Computed values

1. α-BeO, Zr on the Be site: r2SCAN (remark: the spin is unsure) number of unpaired electrons (q = +2) 0.0, number of unpaired electrons (q = +1) 1, number of unpaired electrons (q = 0) 2, number of unpaired electrons (q = -1) 1, number of unpaired electrons (q = -2) 0.0, number of unpaired electrons (q = -4) 0.0
2. (100) 180° domain wall in orthorhombic Pca21 HfO2, with the tetragonal pattern kept and the polar layers in register, under -3% biaxial strain normal to the polar axis: r2SCAN+rVV10 Hf mean bond length (domain interior) 2.117 Å, mean bond distance around Hf atoms at the domain wall 2.111 Å, ⟨d(Hf)⟩, saddle point of wall motion 2.118 Å
3. zb-AlN supercell with Be substituted at 12.5% of the cation positions and 4.17% of the N positions emptied to compensate, unstressed, disorder represented by a single Al42Be6N46 quasirandom cell: PBEsol (remark: not checked against measurements) unit-cell parameter a 4.351 Å
4. Ru(0001) with 25% of its top-layer atoms replaced by Si: PBEsol (remark: the added element's arrangement is assumed) d-band center εd (top-layer Ru, vs. EF) -1.42 eV